Computed values

Y2Mn2FeCoGe4 (C222, No. 21)
functional: PBEsol+SOC
remark: doubtful: it includes the strain energy of another functional's geometry
mixing energy relative to YMnFeGe<sub>2</sub> and YMnCoGe<sub>2</sub> in the I-4m2 structure: 4.126 meV atom⁻¹